DFT results

* clean InP(110), reaction In(CH3)3(g) → In(CH3)2* + CH3* (dissociative adsorption; In(CH3)2 goes to the P atom and CH3 to the In atom) at two top atoms that face each other across a trough (bare In and bare P), 1.47 nm² cell: r2SCAN+rVV10 (remark: the saddle covers only a later part of the step; the saddle may be that of another motion) zero-point correction to the activation barrier (from the start of the path) -0.01 eV, zero-point correction to the transition-state energy (relative to the separated reactants) 0.01 eV
* HfZrO4 (space group No. 7), magnesium–tantalum defect pair (MgHf–TaHf), polar orthorhombic phase, Hf and Zr in alternate (001) planes, charge 0, spin 1/2, about C1 symmetry, nucleus: Mg with 6 O at 2.08 to 2.29 Å, part of the defect, 2.1 Å from the atom with the most spin: hybrid DFT (HSE06) (remark: the isotropic part lacks core polarization) isotropic ²⁵Mg hyperfine coupling a 2.76 MHz, axial ²⁵Mg hyperfine coupling b (A∥ = a + 2b) -0.25 MHz